crystal	case	method	remark	energy change upon passivation, with atoms supplied by or released as F2 molecules and the Fermi energy at the center of the GaN bandgap (negative when exothermic) [eV]	passivation reaction energy (negative if exothermic) from 2 HF, releasing H2 (Fermi level at mid-gap of GaN) [eV]
V_N–2F complex near the interface of Si3N4 on the polar GaN faces	1.4 Å from the N-face GaN (000-1) interface (interface 2) into the amorphous Si3N4	r²SCAN	one site in one model; not checked against measurements	-7.93	-2.30